First-principles data

We ran DFT-r2SCAN on CoNi2PtSi4 (Amm2, No. 38) (Amm2 ordering, 50% unlike pairs) and found that its theoretical energy gap is 0.00 eV.

When AuW2 (C2/m, No. 12) is calculated with HISS, the theoretical energy gap is 0.00 eV.

We ran WC on MgPd2Zr (P4/mmm, No. 123) and found that its theoretical energy gap is 0.00 eV.

We ran DFT-HSE06 on CrTe2 (C2/m, No. 12) (120° spin spiral) and found that its theoretical energy gap is 0.00 eV.

We ran PBEsol+DMFT on CTa2Ti (Cmmm, No. 65) and found that its theoretical energy gap is 0.00 eV.

We ran LAK on Cu2PbZr (P63/mmc, No. 194) and found that its theoretical energy gap is 0.00 eV.

When MoNbS6Ti (P3m1, No. 156) is calculated with optB86b-vdW, the theoretical energy gap is 0.00 eV.

When Cd2Pb2S3Te (R3m, No. 160) is calculated with DFT-HSE06, the theoretical energy gap is 1.21 eV.